DFT results

Task: estimate the r²SCAN+rVV10//rev-vdW-DF2 result for the decomposition of adsorbed Ta(NH)F to adsorbed Ta(NH) and adsorbed F on the nitrogen-terminated (10-11) face of ε-TaN (remark: the same calculation in rev-vdW-DF2 missed its lab check).
Answer: forward barrier E_a,fwd, referenced to the adsorbed reactant 1.07 eV

Q: What does optB88-vdW//rev-vdW-DF2 give for the reaction CH3CHCH2* → CH2CHCH2* + H* on Rh(211) (remark: the same calculation in rev-vdW-DF2 missed its lab check)?
A: The forward barrier E_a,fwd, referenced to the adsorbed reactant is 0.23 eV and the transition-state energy relative to the gas-phase reactant is -1.41 eV.

Task: estimate the optB88-vdW//rev-vdW-DF2 result for loss of one H from AlH2(N(CH3)2)* to form AlH(N(CH3)2)* and H* on tungsten (110) (remark: the same calculation in rev-vdW-DF2 missed its lab check).
Answer: forward barrier E_a,fwd, referenced to the adsorbed reactant 0.06 eV and transition-state energy relative to the gas-phase reactant -3.24 eV

Q: What does rev-vdW-DF2 give for C-O bond scission in adsorbed CO to give C* + O* on Al/Co-terminated CoAl(110) (remark: this method missed its lab check)?
A: The forward barrier E_a,fwd, referenced to the adsorbed reactant is 1.95 eV and the transition-state energy relative to the gas-phase reactant is -0.35 eV.